At the SevenNet-l3i5+D3(BJ) (machine-learned potential) level, Ga4NAs2Sb (I-4, tetragonal) shows a heat of formation of -0.1 eV per atom.
According to HISS+SOC, ZnBe3SeTe3 (Pm, monoclinic) ((100) in-plane biaxial strain of +2%) has a calculated band gap of 2.3 eV.
According to r²SCAN, GaNaK2I4 (P2/m, monoclinic) (remark: without LO-TO splitting) has a highest-frequency Γ mode without LO–TO splitting of 138 cm^-1.
At the HSE03 level, La4Au2Zn3Ag3 (Fmm2) shows a mean atomic volume of 24 Å³ per atom.
At the GGA-PBEsol level, MgLu2IrO6 (R-3) (on the lattice of MgLu2CoO6) (remark: without LO-TO splitting) shows a highest-frequency Γ mode without LO–TO splitting of 782 cm^-1.
At the r²SCAN level, ZnPt5 (P4/mmm, tetragonal) shows a (ρλ)_c of 10.69 10⁻¹⁶ Ω m².
According to HSE, CdSeO4 (Pmn21) (on the lattice of MgSeO4) has a calculated lowest direct bandgap of 4.301 eV.
At the MACE-MPA-0 (machine-learned potential) level, GaBi3O (Pm-3m, cubic) shows a frequency of the highest optical mode at Γ in the computed cell of 310.7 cm^-1.